According to r2SCAN+D3(BJ)-ATM, hexagonal gadolinium sesquioxide (space group P-3m1, no. 164) has a computed max. energy gap near E<sub>F</sub> of 4.129 eV and a computed gap between the highest occupied and lowest unoccupied levels of 4.129 eV. Experiment gives Gd2O3 (bixbyite, Ia-3) a band gap of 5.3 eV. At the DFT (PBE) level, a (11-20) slab of CoNiGe<sub>2</sub>Si<sub>2</sub> (space group R-3m, no. 166) (film thickness 7.7 Å) (remark: doubtful: it includes the strain energy of another functional's geometry) shows a surface energy γ of 1.09 J m-2. At the r2SCAN meta-GGA level, neutral Te<sub>S</sub> in Zn<sub>2</sub>STe (space group P3m1, no. 156) (36-atom supercell, elemental reference states) (remark: doubtful: it includes the strain energy of another functional's geometry) shows an E<sub>form</sub> of 0.76 eV. At the DFT (PBE) level, MgZnSn2O6 (space group R3) shows a computed max. energy gap near E<sub>F</sub> of 2.173 eV and a computed gap between the highest occupied and lowest unoccupied levels of 2.173 eV. At the DFT (PBEsol) level, RbKSn<sub>2</sub>O<sub>3</sub> (rubidium potassium tin oxide) (space group R-3m, no. 166) shows a ρ<sub>calc</sub> of 4.419 g cm⁻³, a nearest-neighbor distance averaged over all atoms of 2.327 Å, a unit-cell parameter a of 6.095 Å, a unit-cell edge length c of 14.37 Å, an average distance from K to its 6 nearest neighbors of 2.971 Å and an average distance from Rb to its 6 nearest neighbors of 3.048 Å. At the DFT (PBEsol) level, ZrTi2N3 (space group Immm) shows an E<sub>f</sub> of -1.90 eV per atom. At the MACE-MPA-0 (machine-learned potential) level, La<sub>4</sub>Ru<sub>2</sub>MnFeSi<sub>4</sub> (space group I-42m, no. 121) shows a cell volume per atom of 21.1 Å³ per atom. At the LAK level, FeCoPtNi<sub>9</sub> intermetallic (space group P3m1, no. 156) shows a density of states N(E) averaged over approximately E<sub>F</sub> ± 0.4 eV of 0.761 states/eV per atom, a spin polarization ratio near the Fermi energy of -63.20 % and a maximum spin magnetic moment on a single atom of 3.273 μ_B. At the DFT (PBEsol) level, Zn<sub>2</sub>GaAl<sub>3</sub>O<sub>8</sub> (zinc gallium aluminum oxide) (space group R-3m, no. 166) (remark: doubtful) shows a harmonic mean of the directional hole effective masses of 0.827 m_0. At the rVV10 level, a 2D sheet of CoPd<sub>5</sub>I<sub>2</sub> (cobalt palladium iodide) (space group I4/mmm, no. 139) (2 ML) shows a net magnetic moment μ of 0.48 μB/atom. According to DFT (PBE), zirconium at the lutetium position in LuYAl₂O₆ (space group No. 44) (1 in 4) has a unit-cell parameter a of 5.261 Å, a lattice constant b of 7.464 Å, a unit-cell edge length c of 5.252 Å, a mean distance between the dopant and its 5 nearest neighbours of 2.240 Å and a volume change per atom of -0.065 %. At the rev-vdW-DF2 level, neutral V<sub>Ta</sub> in TaMoTe<sub>4</sub> (tantalum molybdenum telluride) (space group P-6m2, no. 187) (cell size N<sub>atoms</sub> = 24) shows a density of states N(E) averaged over approximately E<sub>F</sub> ± 0.4 eV of 0.312 states/eV per atom. At the DFT (PBEsol) level, a (001) slab of TaP<sub>4</sub> (tantalum phosphide) (space group C2/c, no. 15) (film thickness 11.1 Å) shows a surface energy γ of 1.17 J m-2. According to revPBE, Ti2IrNiSi2 (space group P21/m) (remark: doubtful: it includes the strain energy of another functional's geometry) has an E<sub>f</sub> of -0.89 eV per atom. According to rev-vdW-DF2, Td-tungsten(IV) telluride has a density of states N(E) averaged over approximately E<sub>F</sub> ± 0.4 eV of 0.289 states/eV per atom. At the r2SCAN+rVV10 level, neutral V<sub>Se</sub> in Ge<sub>4</sub>S<sub>2</sub>SeTe (space group Pm, no. 6) (32-atom supercell, elemental reference states) (remark: doubtful: it includes the strain energy of another functional's geometry) shows an E<sub>form</sub> of 2.48 eV. At the DFT (PBEsol) level, a (100) slab of GeSi<sub>5</sub> (space group Imm2, no. 44) (7.8 Å slab, dangling bonds saturated with H) shows an E<sub>vac</sub> − E<sub>VBM</sub> of 4.67 eV. According to DFT (PBE), a (110) film of HfCoSi (about 8 Å thick (on the ordered crystal's own axes), with Pt for the outermost Co) has a WF of 4.26 eV. According to DFT (PBE), neutral V<sub>N</sub> in CdZnC<sub>4</sub>N<sub>4</sub>S<sub>4</sub> (space group I-4, no. 82) (cell size N<sub>atoms</sub> = 28) has a computed max. energy gap near E<sub>F</sub> of 1.616 eV and a computed gap between the highest occupied and lowest unoccupied levels of 0.803 eV. According to DFT (PBE), neutral F<sub>i</sub> in α-calcium difluoride (cell size N<sub>atoms</sub> = 24) has a cell spin magnetic moment of 1 μ_B and a maximum spin magnetic moment on a single atom of 0.447 μ_B. According to DFT (PBE), the (110) surface of TaNbRu2 (space group P4/mmm) (4.3 Å film) has a surface energy γ of 2.30 J m-2. At the MACE-MPA-0+D3(BJ) (machine-learned potential) level, neutral S<sub>Te</sub> in Ce<sub>2</sub>S<sub>2</sub>Te (space group P-3m1, no. 164) (30-atom supercell, elemental reference states) shows an E<sub>form</sub> of -0.55 eV. According to DFT (PBEsol), a (001) slab of orthorhombic platinum monosilicide (film thickness 8.9 Å) has a WF of 4.85 eV. In the lab, PtSi (Pnma) shows a work function of 5.4 eV (300 K). At the r2SCAN meta-GGA level, the (100) surface of CuGaO2 (space group Pna21) (13.3 Å film) shows an E<sub>vac</sub> − E<sub>VBM</sub> of 5.04 eV.